tetragonal TaNi2Al5 (100) (#139), 7.9 Å slab / HSE06 / DOS near E_F (about ±0.2 eV): 0.270 states/eV per atom
Ca2Mg5Y (I4/mmm), (100) surface, 13.3 Å film / r2SCAN (remark: doubtful) / DOS near E_F (about ±0.2 eV): 0.665 states/eV per atom